With DFT (r2SCAN), we obtain for RuAl (space group Pm-3m) (in biaxial tension in (111), equal strains in the plane, free along its normal) (remark: run without spin, though a magnetic state lies lower at the highest stress) an average in-plane true stress at 0.8% biaxial strain of 3.49 GPa, an average in-plane true stress at 2% biaxial strain of 8.39 GPa, an average in-plane true stress at 4% biaxial strain of 15.6 GPa, an average in-plane true stress at 6% biaxial strain of 21.7 GPa and an average in-plane true stress at 8% biaxial strain of 26.6 GPa.
With RPBE, we obtain for diffusion of the Sc vacancy along the coincidence interface of Al3Sc(111) with O-terminated α-quartz SiO2(0001) (matched at 3:4 surface cells, rotated by 30°, SiO2 strained by 1.7% and 1.7%) (remark: the same calculation in r2SCAN missed its lab check; an idealized interface; a lower structure may exist) a point-defect segregation energy from bulk Al3Sc (negative if exothermic) of -1.26 eV.
With DFT (PBEsol), we obtain for a substitutional platinum atom in fcc Rh (remark: this method missed its lab check) an isotropic elastic dipole (positive for lattice expansion) of 2.8 eV.
Calculations on the band of the symmetric C-H stretch of CH3 bonded to Si (3 modes per cell) at the reacting site after the step N-H* + SiMe3(NMe2) → N-SiMe3* + HNMe2 on NH2-terminated α-cristobalite SiO2(101) (4.9 NH2/nm²) (1.6 nm² cell) with r²SCAN+rVV10 (remark: not checked against measurements; one of several forms of this termination; the product may have lower forms) yield an out-of-plane IR intensity per cell of 7.1 km/mol.
Calculations on an O atom (bonded to 1 In, 1 Ga and 1 Zn; 2.91 Å from the defect) at an O vacancy holding two H (charge +2; as one H on metal and a hydroxyl; the missing O was bonded to 2 In, 1 Ga and 1 Zn; nearest metals Ga at 1.9 Å, In at 2.2 Å, In at 2.6 Å, Zn at 2.6 Å and Zn at 3.5 Å) in InGaZnO4 (amorphous, low density, 4.75 g/cm³) with HSE06 on r²SCAN geometries (remark: such values missed their lab check; a learned potential made the glass) yield a ¹⁷O quadrupole coupling constant (C_Q) of 6.57 MHz.
Calculations on wurtzite AlN with Hf on 8.33% of the cation sites and C on 8.33% of the anion sites (stress-free, one quasi-random Al44Hf4C4N44 cell) with DFT (PBEsol) (remark: the same calculation in r2SCAN+rVV10 missed its lab check) yield an electromechanical coupling coefficient k_t² of 11.4 %.
Calculations on a single F atom inserted into amorphous Ru50Ta50 (in one cell, at the most stable site, with nearby atoms Ta 2.09, Ta 2.20, Ta 2.30, Ta 2.42 Å away) with DFT (r2SCAN) (remark: a learned potential made the glass) yield a F vibrational frequency (frozen host, lowest of three modes) of 214 cm^-1, a rigid-host ν_vib(F) for the middle of the three modes of 296 cm^-1 and a F vib. freq. (highest of 3, fixed host) of 427 cm^-1.
Calculations on gaseous YI2⁺ (singlet, cation of: yttrium diiodide) with ωB97X-D3(BJ) yield a stockholder (Hirshfeld) charge on Y of 1.07 e and a partial charge per I atom (Hirshfeld) of -0.04 e.
Calculations on TaCl5 on β-Si3N4(0001) with surface coverages of 6.0 OH/nm² and 6.0 NH/nm² (coverage 0.67 per nm², intact) with ωB97M-V//r²SCAN+rVV10 (remark: not checked against measurements; the surface is metastable, as it has a lower form; a bond of the surface opens) yield an adsorption energy E_ads (negative = exothermic) of -1.60 eV.
With r²SCAN+rVV10 on r²SCAN geometries, we obtain for a single interstitial Al atom in a-TeO2 (mean over cells' lowest sites) (remark: not checked against measurements; a learned potential made the glass; a charge between them is left out, as it didn't stay on the guest) an E(3+/+) - E_VBM of 1.74 eV.
Calculations on the elementary step SiClN(C(CH3)(NCH3))(CH3)* → SiCl* + Me-amd* over Si-terminated RhSi(011) (structure type MnP, b < a < c setting) (Me-amd: N,N'-dimethylacetamidinate) with harmonic transition-state theory on optB88-vdW//rev-vdW-DF2 (remark: the same calculation in rev-vdW-DF2 missed its lab check on barriers; a lower minimum than the products' lies just after the saddle) yield a log10(k_rev/s⁻¹) at 300 °C, per site at unit coverages of 10.4.
Calculations on the aqueous reaction with reactants H2O and GeH(OH)2(SiH3) and products H2 and Ge(OH)3(SiH3) (undissociated molecules at 1 mol/L in pure water, no explicit solvent) with ωB97M-V/C-PCM//B3LYP-D4 (remark: checked against only a few measurements) yield a reaction free energy at 25 °C of -29.4 kJ mol⁻¹.
With DFT-LDA, we obtain for wurtzite Al0.75Sc0.25N with Si on 6.25% of the cation sites and compensating vacancies on 2.08% of the cation sites ((0001) film at -3% biaxial strain, one quasi-random Al32Sc12Si3N48 cell, single domain) (remark: the same calculation in r2SCAN+rVV10 missed its lab check) a piezoelectric strain coefficient d33,f of a clamped thin film, normal to the film plane of 5.26 pm/V.
With hybrid DFT (HSE06), we obtain for interstitial fluorine in zinc-blende InAs (space group F-43m) (charge -1) an onsite force constant Φii of the fluorine atom along any direction of 3.0 eV/Å².
With r²SCAN ΔSCF on r²SCAN+rVV10 geometries, we obtain for an N atom (in C2H6N; bonded to 2 C, and to 2 Co of the surface) of the adsorbed product of the step SiMe3* → SiMe2* + Me* (earlier: SiMe3(NMe2) dissociates at its bond to NMe2) on pristine Co(0001) (coverage 1.19 per nm²) (remark: its lab check passed, but had no case like this; the product may have lower forms) a N 1s BE (vs. EF, one-point calibration to experiment) of 397.93 eV.
Calculations on an O atom (bonded to 2 Si at 1.61 to 1.63 Å with an angle of 146°; 5.3 Å into the amorphous SiO2 from the electrode's outer plane) in a stack of TaN(001)/a-SiO2/TaN(001) MIM structure with 4.0 added oxygen atoms per nm² with r²SCAN ΔSCF (remark: atoms' shifts narrowly missed their lab check; one small model of the interface; the oxide's binding energies are probably too high) yield an O 1s BE (vs. EF, calibrated to one measured line) of 532.70 eV.
Calculations on gaseous TiCl3(OCH2CF3) (name: trichloro(2,2,2-trifluoroethoxo)titanium) with binary-encounter-Bethe (BEB) theory on Hartree-Fock orbitals with an ωB97M-V threshold (remark: not checked against measurements; Hartree-Fock's electronic state may differ from DFT's) yield a total electron-impact ionization cross section at 100 eV of 18.4 Å², a total electron-impact ionization cross section at 200 eV of 15.5 Å², a total electron-impact ionization cross section at 500 eV of 9.62 Å² and a total electron-impact ionization cross section at 1000 eV of 5.97 Å².
With DD-PBE0, we obtain for O interstitial in amorphous In-Zn-O (In:Zn = 1:3) (at a site where it rests at charge 0 as a peroxide ion, with O bonded to Zn at 1.99 Å, In at 2.20 Å, In at 2.52 Å, and O bonded to Zn at 1.95 Å, In at 2.14 Å) (remark: a learned potential made the glass; not checked against measurements, and a related check on crystals missed; a single hole may be bound too weakly; one site in one model) an E_CBM - E(0/−) of 0.46 eV, an E_CBM - E(−/2−) of 0.98 eV, an E(0/−) - E_VBM of 2.39 eV and an E(−/2−) - E_VBM of 1.87 eV.
Calculations on substitutional iron on the zinc site in wurtzite ZnO (charge +1, spin 5/2, about C3v symmetry, nucleus: O with 1 Fe at 1.90 Å and 3 Zn at 2.03 Å, 1.9 Å from the atom with the most spin, mean of 4 alike) with hybrid DFT (HSE06) yield an oxygen-17 hyperfine interaction tensor eigenvalue closest to zero of -9.42 MHz, an oxygen-17 hyperfine interaction tensor eigenvalue with the middle absolute value of -9.55 MHz, a largest-magnitude principal value of the ¹⁷O hyperfine tensor of -15.8 MHz and a core correction A1c to the ¹⁷O Fermi-contact hyperfine coupling of 4.77 MHz.
With r²SCAN+rVV10//rev-vdW-DF2, we obtain for dissociation of cyclic CH(SiCl3)CHCHCHCH* into (Cp)* + SiCl3* on Ni/Si-terminated NiSi(111) (remark: the same calculation in rev-vdW-DF2 missed its lab check) an ETS − EIS, with the adsorbed reactant as initial state of 1.52 eV and a TS energy vs. gas-phase reactant of -0.75 eV.
Calculations on the gas-phase reaction CoCp(CO)(NH3) → CoCp(CO) + NH3 with PBE0-D3(BJ) (remark: this method missed its lab check; a ground state's spin is unsure) yield a BDE at 298 K of 49.6 kJ mol⁻¹ and a ΔS of reaction at T = 298 K and p = 1 bar of 117 J/(mol K).
Calculations on C2H5SH adsorbed on bare Pd(111) (coverage 0.95 per nm², intact) with rev-vdW-DF2 (remark: the same calculation in r2SCAN+rVV10 missed its lab check) yield an adsorption energy E_ads (negative = exothermic) of -1.32 eV.
With PBE0-D3(BJ)//ωB97X-D3(BJ), we obtain for the gas-phase electron-impact dissociative ionization HfH3Cl + e⁻ → H⁺ + HfH2Cl + 2e⁻ (remark: not checked against measurements) a thermochemical reaction threshold ΔE(0 K) of 16.85 eV.
Calculations on MoO2(C2H5)Cl* → MoO2Cl* + C2H5* on Mo(110) with rev-vdW-DF2 (remark: the barrier may be too low, as DFT didn't follow the whole path; an earlier saddle may be higher) yield a breaking Mo-C bond distance at the TS of 3.25 angstrom, a magnitude of the imaginary vibrational wavenumber at the saddle point, slab kept rigid of 26 cm^-1, a net charge on the adsorbate at the saddle point (Bader partitioning) of -2.42 e and a change in forward activation energy on including zero-point energy of -0.02 eV.
Calculations on Hf(OEt)4 adsorbed on TiN(111), with a full layer of NH in the places of the next N (coverage 0.68 per nm², intact) with r²SCAN+rVV10 (remark: an idealized termination) yield a d_min(Hf_ads-N_surf) of 2.38 angstrom, a d_min(Hf_ads-H_surf) of 2.31 angstrom, a closest H···O hydrogen-bonding contact, surface N-H as donor of 1.68 angstrom, a maximum adsorption-induced Hf–O bond length change of 0.166 angstrom and a maximum adsorption-induced C–H bond length change of 0.010 angstrom.
With r²SCAN on r²SCAN+rVV10 geometries, we obtain for reacted HI (split into I (on Ru) and H (on Ru)) on pristine Ru(0001) (coverage 0.99 per nm²) (remark: other products may be lower) an electron work function (EWF) with adsorbate of 4.73 eV.
With ωB97M-V/C-PCM//B3LYP-D4, we obtain for the aqueous cleavage of the Si-O bond of Si(OSiH3)2(NH2)-OSiH3 (a cluster model of silicon oxynitride) by F⁻ (3 further explicit waters, etchant at 1 mol/L, associative path) (remark: this method missed its lab check) a free energy of activation ΔG_act (25 °C, max. rise from reactants or any prior minimum) of 73.9 kJ mol⁻¹ and a log10 of the Eyring rate constant per bond (s⁻¹) at 25 °C and 1 M etchant of -0.2.
Calculations on the gas-phase dissociative ionization e⁻ + TeH(SiMe3) → Te(SiMe3)⁺ + H + 2 e⁻ with CCSD(T)//ωB97X-D3(BJ) (remark: not checked against measurements) yield a thermochemical reaction threshold ΔE(0 K) of 10.68 eV.
With PBEsol on HSE06 geometries, we obtain for a defect pair of substitutional nitrogen on the oxygen site and an oxygen vacancy in argutite (GeO2) (charge +2, spin 1/2, about C2v symmetry, nucleus: O with 3 Ge at 1.88 to 1.90 Å, 3.21 Å from the atom with the most spin, mean of 2 alike) a Fermi contact hyperfine coupling a_iso of ¹⁷O of 0.63 MHz, an axial component of the ¹⁷O hyperfine tensor, (A∥ − A_iso)/2 of -0.31 MHz, a ¹⁷O quadrupole coupling constant of 7.81 MHz and a net spin within the atom's Voronoi cell of 0.001 electrons.
Calculations on a 2-atom Al cluster on bare cubic TaN(100), distorted (lowest form found, unreacted with the surface) with DFT (PBEsol) (remark: the same calculation in r2SCAN+rVV10 missed its lab check; a soft, vacancy-free slab, unlike the real crystal) yield a cluster binding energy per atom vs. separated adatoms on the surface (positive = bound) of 0.23 eV, an adatom detachment energy (one atom, final state an isolated adatom) of 0.46 eV, an E/atom above the bulk metal of 0.22 eV and a per-atom atomisation energy of the adsorbed cluster into gas-phase atoms, leaving the clean slab of 3.59 eV.
Calculations on a surface O atom (bonded to 3 Zr, and to Zr of the adsorbate; 0.8 Å below the adsorbate-free surface's top heavy atom) beside the adsorbed product of the step O-H* + ZrCp(NMe2)3 → O-Zr(C5H5)(NMe2)2* + HNMe2 on (-111)-oriented monoclinic ZrO2 after surface hydroxylation (4.5 × 10¹⁴ OH/cm² in bridging sites) (coverage 0.75 per nm²) with r²SCAN+rVV10 (remark: the product may have lower forms) yield a smallest bond length d(O–Zr) of 2.21 angstrom, a distance from O to its farthest bonded Zr neighbor of 2.38 angstrom and an O(surface)-Zr(adsorbate) bond distance of 2.21 angstrom.
Calculations on the initial uptake of bis(diethylamino)silane after the inhibitor aniline (100 Pa; a layer with a one-molecule gap in each cell wherever it stays) on bare Mo(110) versus amorphous SiO2 with 4.1 OH per nm² (precursor at 10 Pa) with transition-state theory on r²SCAN+rVV10 (no better than guessing on published processes) (remark: this method missed its lab check on sticking probabilities; first steps on ideal surfaces, not a film's selectivity; one patch of a glass that a learned potential made; the reference surface relaxed to a lower form; the slab has a lower form; this approach missed its lab check on selectivity; uptake on Mo(110) may be too high) yield a log10 of the uptake rate ratio of Mo(110) to SiO2 at 150 °C of 0.3, a log10 of the uptake rate ratio of Mo(110) to SiO2 at 250 °C of 1.5 and a log10 of the uptake rate ratio of Mo(110) to SiO2 at 350 °C of 2.6.